Co [P63/mmc], step edge parallel to [-12-10] (vicinal tilt toward (0001)) between (10-11) terraces, monolayer-high step on the unreconstructed (30-34) vicinal surface, 14.5 Å wide terraces with closely spaced top two planes, edge termination second lowest in PBEsol energy, with 7-fold coordinated Co as its least coordinated atom; RPBE on rescaled PBEsol geometries (remark: the same calculation in r2SCAN+rVV10 missed its lab check; depends on the convention for the terraces' area, here their perpendicular projection); step energy per repeat unit along the edge: 213 meV; ledge energy per unit length: 84.7 meV/Å
initially clean asymmetric-dimer Si(100)-p(2×2) with Br added to a coverage of 3.4 × 10¹⁴ atoms/cm², recoil ejection of SiBr from the surface, single trajectory, recoil energy 17.28 eV, whole SiBr group kicked along the outward surface normal, 3 Si–Si bonds to the surface, group's Si atom 2.08 Å below the topmost atom, 1.18 nm² cell, 0 K; r2SCAN molecular dynamics; potential energy gain after 9.41 fs: 0.92 eV; potential energy gain after 19.28 fs: 2.69 eV; potential energy gain after 29.45 fs: 4.35 eV; potential energy gain after 40.01 fs: 5.34 eV; potential energy gain after 52.92 fs: 6.39 eV; potential energy gain after 64.63 fs: 7.33 eV
gaseous AlH(NEtMe), name: (ethylmethylamido)hydridoaluminium; binary-encounter-Bethe (BEB) theory on G0W0 levels//ωB97X-D3(BJ) (remark: this method missed its lab check); maximum total electron ionization cross section σ_max: 15.4 Å²
amorphous In-Ga-Zn oxide (In:Ga:Zn = 2:1:2), O atom (bonded to 1 In, 1 Ga and 1 Zn; 2.87 Å from the defect) at interstitial H (charge -1; as a hydroxyl; nearest metals Ga at 2.3 Å, Zn at 2.4 Å, In at 2.9 Å, Zn at 3.1 Å and In at 3.3 Å); HSE06 on r2SCAN geometries (remark: such values missed their lab check; a learned potential made the glass; the structure isn't a minimum in HSE06; metals trap two of the electrons, and in HSE06 such forms are almost never as stable as charge +1; includes a lasting rearrangement of the glass); ¹⁷O C_Q: 5.10 MHz
rhombohedral LaAlO3, Fe replacing Al (FeAl), ground-state configuration in each charge state; hybrid DFT (HSE06) (remark: rough, as the host's stress is far from linear; not checked against measurements); defect relaxation volume in charge state -1 at EF = E_VBM: 11.0 Å³; Ω_rel for q = -1 with EF at the conduction-band minimum: 12.5 Å³
near-interface V_Si in the Si(001)/SiO2 system, interface model 3, 0.5 Å into the Si from interface 1, at a site bonded to 4 Si; HISS (remark: one site in one model; one charge is only metastable; includes a wider rearrangement of the stack; its rebonding leaves an atom further out short of a bond; the same calculation in HSE06 missed its lab check); energy of the 0/-2 charge transition level above the valence-band maximum of silicon: 2.18 eV; energy of the -1/-2 charge transition level above the valence-band maximum of silicon: 2.16 eV
H2O* → OH* + H* on Rh(111) with 2.5 Me-amd per nm², 1.57 nm² cell, Me-amd: N,N'-dimethylacetamidinate; rev-vdW-DF2 (remark: this method missed its lab check on clean surfaces' barriers; any barrier to entering the layer is left out); apparent activation energy relative to the gas-phase reactant: 0.28 eV
cleavage of the Si–C bond in Si(OSiH3)2(OH)-CH3, a molecular model of low-k organosilicate glass, by aqueous H3PO4, adduct-free direct pathway, 1 M etchant, 3 added explicit waters; ωB97M-V/SMD//B3LYP-D4 (remark: this method missed its lab check); complexation free energy at 25 °C (reactant complex minus separated reactants): 27.8 kJ/mol; Gibbs energy barrier ΔG‡ from separated reactants, Si-O forming and Si-C breaking with 3 H transfers, 25 °C: 189.9 kJ/mol; Gibbs free energy change from the separated reactants to the product complex at 25 °C: -69.2 kJ/mol
α-cristobalite SiO2(101) with 4.9 single silanols per nm², band of the O-H stretch of hydrogen-bonded OH bonded to Si (one mode per cell) at the reacting site before the step Hf-O-H* + Ti(OMe)4 → Hf-O-Ti(OMe)3* + MeOH (earlier: HfCl4 binds at O-H and loses Cl as HCl, then H2O replaces the grafted group's Cl with OH, releasing HCl (three times)), 1.6 nm² cell; rev-vdW-DF2 (remark: such values missed their lab check in r2SCAN+rVV10); ω_harm: 3229 cm^-1
cyclo[C(CH2)CCHCHCH]* on D0₂₃-ZrAl3(110), Al termination; rev-vdW-DF2; total net Bader charge summed over the adsorbate atoms: -2.09 e; work function change upon adsorption at one adsorbate per 1.47 nm²: -0.01 eV; highest adsorbate normal-mode frequency (harmonic approximation): 3114 cm^-1
gaseous TiFCl3, name: trichlorofluorotitanium; binary-encounter-Bethe (BEB) theory on G0W0 levels//ωB97X-D3(BJ) (remark: not checked against measurements); maximum total electron ionization cross section σ_max: 14.0 Å²; incident electron energy at maximum ionization cross section: 77 eV
fluorinated ZnO(10-10) (wurtzite) with F at 11.9 per nm², C atom (bonded to H, N and C; one of 2 alike) of intact adsorbed pyridine, 0.75 nm⁻² coverage; r2SCAN+rVV10 (remark: the surface is metastable, as it has a lower form; a bond of the surface opens); bond length d(C-H): 1.08 Å; bond length d(C-N): 1.34 Å; bond distance R(C–C): 1.38 Å; z − z(top heavy atom of the adsorbate-free surface): 1.5 Å
AlSb (F-43m) with O on 1.56% of the Sb sites (2.7×10²⁰ cm⁻³), periodic array of neutral dopants, at the undoped r2SCAN+rVV10 lattice, site symmetry 3m, no spin-orbit coupling; DFT (r2SCAN) (remark: not checked against measurements); calculated centre of gravity of the minority-spin impurity band in the band gap above the top of the valence band: 0.94 eV; calculated bottom of the dopant-induced minority-spin band in the bandgap, referenced to the top of the valence band: 0.57 eV; calculated energy above Ev of the top of the minority-spin impurity band in the band gap: 1.08 eV; minority-spin (↓) in-gap IB filling: 0.0 %; projection of the spin-down (minority) in-gap impurity band onto the O atom: 8 %; degree of localisation of the minority-spin in-gap impurity band on the atoms neighbouring O: 23 %
bare 4H-SiC(11-20), Si atom (in ClH2Si; bonded to 2 H and Cl, and to C of the surface) of reacted SiH2Cl2 (split into ClH2Si (on C and Si) and Cl (on Si)), coverage 0.93 per nm²; PBEsol ΔSCF on r2SCAN+rVV10 geometries (remark: not checked against measurements; other products may be lower); chemical shift of the silicon 2p3/2 binding energy relative to Si with 2 H and 2 Cl neighbours in SiH2Cl2 vapour: -1.66 eV
a-In-W-O (In:W = 5:1) containing an H_i defect, sample #4, 165 atoms; r2SCAN + transition-state theory (remark: a learned potential made the glass; the activation energy is too high, to judge by measurements on In-Ga-Zn oxides); Ea from an Arrhenius fit of the defect diffusivity over 100–400 °C, charge state +1: 1.20 eV; lg(D0 / cm² s⁻¹), charge state +1, Arrhenius fit over 100–400 °C: -2.0
N* on clean WC(0001) (W termination), adsorbate density 1.14 nm^-2; r2SCAN+rVV10; q_ads (Bader, net): -1.33 e; Φ(with adsorbate) − Φ(without adsorbate): 0.19 eV; unsigned net spin moment of the adsorbate by Hirshfeld population analysis: 0.00 Bohr magnetons
wurtzite AlN [P63mc], Ga-vacancy pair (GaAl–VAl), spin magnetic moments of 2 and 3 μB in charge states +1 and 0, respectively; DFT (r2SCAN) (remark: may be a broken-symmetry spin state); mass-weighted displacement ΔQ between charge states +1 and 0: 0.82 amu^½ Å; max. atomic displacement, +1/0: 0.05 Å
amorphous In-Ga-Zn-O (In:Ga:Zn = 1:2:1), In atom (bonded to 6 O; 3.63 Å from the defect) at interstitial H (charge -1; as H on metal; nearest metals Zn at 1.6 Å, Ga at 1.8 Å, Ga at 2.6 Å, Ga at 3.2 Å and In at 3.2 Å); LAK on r2SCAN geometries (remark: such values missed their lab check, which had only other elements; a learned potential made the glass; usually not the lowest form at this charge; includes a lasting rearrangement of the glass); quadrupole coupling constant C_Q of ¹¹⁵In: 286 MHz
amorphous In-Ga-Zn-O (In:Ga:Zn = 10:1:1), O atom (bonded to 3 In at 2.07 to 2.09 Å), melt-quench model no. 6, without defects; DFT (r2SCAN) (remark: such values missed their lab check; a learned potential made the glass); ¹⁷O C_Q: 4.86 MHz; quadrupolar asymmetry parameter ηQ: 0.44
α-GeSe [Pnma], interstitial O; DD-RSH-CAM (remark: a lower state may be missing; a charge may not be stable; this method missed its lab check); (0/2-) transition level below the conduction band: 0.22 eV
TaC [Fm-3m], Nb on Ta's site; optB86b-vdW on r2SCAN geometries (remark: not checked against measurements); dissolution energy of Nb with elemental bulk Nb and Ta as reference states: 0.05 eV
slab of Ge(111) whose top-layer atoms are each capped with one H, etch step (*Ge)3Ge• + BCl3(g) → (*Ge)3GeCl + BCl2(g) (the dangling bond taking Cl from BCl3), 1.25 nm² surface cell; rev-vdW-DF2//r2SCAN+rVV10 (remark: not checked against measurements; a state is metallic, and so sensitive to the k-mesh); ΔE_ads prior to reaction (< 0 when bound): -0.84 eV
Ga-doped zinc-blende ZnO (12.5% of cation sites) with 6.25% compensating cation vacancies, fully relaxed, single Zn39Ga6O48 SQS; DFT (LDA); lattice parameter a: 4.487 Å
CO on hydroxylated α-Al2O3(0001) (5.1 terminal OH, 5.1 bridging OH per nm²), molecularly adsorbed at 0.73 per nm²; r2SCAN+rVV10; surface deformation energy: 0.07 eV; deformation energy of the adsorbate: 0.00 eV; interaction energy between the distorted adsorbate and distorted surface: -0.38 eV; non-local van der Waals contribution to the adsorption energy: -0.13 eV; change in zero-point energy upon adsorption: 0.05 eV; harmonic wavenumber of the highest-frequency adsorbate mode: 2189 cm^-1
otherwise clean GaAs(001)-c(4×4)α, reaction H2(g) + Cl* → H* + HCl(g) (exchange with a surface group; the molecule's H atom bonds to the surface group's Cl atom, and the rest of the molecule stays on the surface) at a surface Ga atom, a neighbouring As bears H, the dimer is the middle one of its block, 1.28 nm² cell; rev-vdW-DF2//r2SCAN+rVV10 (remark: not checked against measurements); barrier height referenced to the adsorbed state: 1.48 eV; transition state energy with respect to the isolated reactants: 1.42 eV; Eb,rev referenced to the adsorbed products: 0.53 eV; overall reaction barrier, maximum energy rise from any state to a subsequent state, including product desorption: 1.48 eV
gaseous AlCl2(NiPr2), name: dichloro(diisopropylamido)aluminium; G0W0@ωB97X-D3(BJ)//ωB97X-D3(BJ) (remark: not checked against measurements); binding energy of occupied level 20 counted down from the HOMO, degenerate levels counted once: 23.4 eV; binding energy of occupied level 21 counted down from the HOMO, degenerate levels counted once: 24.8 eV; binding energy of occupied level 22 counted down from the HOMO, degenerate levels counted once: 25.0 eV; binding energy of occupied level 23 counted down from the HOMO, degenerate levels counted once: 25.1 eV; binding energy of occupied level 24 counted down from the HOMO, degenerate levels counted once: 27.8 eV
amorphous In-Ga-Zn-O (In:Ga:Zn = 1:3:2), Ga atom (bonded to 4 O; 2.80 Å from the defect) at an O vacancy holding two H (charge +2; as one H on metal and a hydroxyl; the missing O was bonded to 2 Ga and 2 Zn; nearest metals Zn at 1.5 Å, Ga at 1.9 Å, Zn at 2.2 Å, Ga at 2.3 Å and Ga at 3.3 Å); DFT (r2SCAN) (remark: not checked against measurements; a learned potential made the glass; without the cell's charged background, about 0.2 eV higher per unit of positive charge; with the core hole its sign may differ); initial-state Ga 1s core-level shift (CLS) from the mean Ga binding energy in the defect-free film: 0.09 eV; Ga 1s binding energy shift without final-state effects, relative to the same atom in the absence of the defect: -0.13 eV
Ti2N [P42/mnm], Rh diffusing by the vacancy mechanism, substituting for Ti, as a complex with a vacant Ti site; PBEsol on r2SCAN geometries (remark: the same calculation in r2SCAN missed its lab check); Ea for diffusion at constant cv: 1.75 eV
cubic ZnSe, As replacing Se (AsSe), q = -1, defect density 1×10²⁰ cm⁻³, without phonon-carrier scattering; HSE06 (partly with r2SCAN force constants) + T-matrix and Boltzmann transport (remark: the same calculation in r2SCAN missed its lab check on dopants that give free carriers; the defect's scattering is probably a little low; the change in the bonds probably reaches beyond the atoms calculated); lattice thermal conductivity (LTC) at T = 200 K: 25.9 W/m-K; lattice thermal conductivity (LTC) at T = 400 K: 12.0 W/m-K; lattice thermal conductivity (LTC) at T = 600 K: 7.36 W/m-K
perovskite BaZrO3 with 1 Al and 1 Nb both substituting for Zr per 8 formula units, lowest arrangement found, stress-free, space group Pm-3m, pseudocubic axes a ≤ b ≤ c; PBEsol on r2SCAN+rVV10 geometries (remark: not checked against measurements); avg. O Born effective charge (BEC, aa component): -2.92 e; avg. O Born effective charge (BEC, bb component): -2.92 e; mean Born effective charge Z*cc of O: -2.92 e
dissociation of AlH(CH3)2* into Al(CH3)2* and H* on the Al-terminated θ-CuAl2(001) surface precovered with 6.8 I atoms/nm², surface cell area 1.46 nm²; rev-vdW-DF2 (remark: this method missed its lab check on clean surfaces' barriers; the surface itself rearranges; the layer rearranges into a higher form than its reference, and a lower one may exist); Ea of the reverse step, with the products adsorbed apart as the reference: 1.04 eV
ordered Hf0.5Zr0.5O2 [Pc], Al-W pair (AlHf–WHf), polar orthorhombic phase, Hf and Zr in alternate (001) planes, charge -1, spin 1, about C1 symmetry, nucleus: O with 1 W at 1.98 Å and 2 Zr at 2.03 to 2.12 Å, 1.98 Å from the atom with the most spin; PBEsol on HSE06 geometries; ¹⁷O hyperfine coupling (Axx + Ayy + Azz)/3: 2.07 MHz; axial component of the ¹⁷O hyperfine tensor, (A∥ − A_iso)/2: -2.46 MHz; ¹⁷O quadrupolar coupling constant CQ: -2.26 MHz; Voronoi atomic spin population ρ: 0.073 electrons